{"formula": "As vacancy near the Al2O3/Ga-terminated GaAs(001) interface", "case": "1.7 Å into the GaAs from interface 1, the upper cation-terminated (001) face of GaAs against Al2O3, at a site bonded to 4 Ga", "xc": "HISS", "remark": "one site in one model; one charge is only metastable; the defect moves or rebonds away from this site; includes a wider rearrangement of the stack; a lower state of another sort isn't counted; not converged with the cell's size; the same calculation in HSE06 missed its lab check", "trap energy E_T − E_V for the +2/+1 transition, with respect to the GaAs valence band [eV]": -0.05}